Formula & Symmetry & Case & Functional & Result \\
\hline
PdPt$_{3}$Si$_{4}$ & Amm2 & - & DFT (LDA) & electronic density of states near the Fermi level (within about 0.2 eV) 0.143 states/eV per atom \\
BiMnO$_{3}$ & R3m & - & r²SCAN+rVV10 & volume per atom 12 Å3/atom \\
KSn$_{2}$ & Fd$\bar{3}$m & - & DFT-PBEsol & volume per atom 31 Å3/atom \\
rock salt LaSb & - & biaxially strained by +1.5% in the (001) plane & DFT-PBEsol & min. optical phonon freq. at Γ (imag. as negative) 118.2 cm^-1 \\